Calculated properties

bare MgO(100), recoil ejection of O from the surface, kick 50° from the outward normal at a random open azimuth to the O atom, which has 5 O-Mg bonds to the surface and is outermost, 1.41 nm² cell at 0 K / r²SCAN molecular dynamics (remark: not checked against measurements) / estimated asymptotic outward kinetic energy of O for an initial recoil energy of 13.41 eV: 0.14 eV / estimated asymptotic outward kinetic energy of O for an initial recoil energy of 13.73 eV: 0.36 eV / estimated asymptotic outward kinetic energy of O for an initial recoil energy of 21.18 eV: 4.46 eV
initially bare TiN(100), then modified (added O: 8.4 per nm²), recoil ejection of O from the surface, kick along the outward normal to the O atom, which has 2 O-Ti bonds to the surface and is outermost, 0.71 nm² cell at 0 K / r²SCAN molecular dynamics (remark: not checked against measurements) / estimated asymptotic outward kinetic energy of O for an initial recoil energy of 11.04 eV: 0.84 eV / estimated asymptotic outward kinetic energy of O for an initial recoil energy of 12.53 eV: 2.77 eV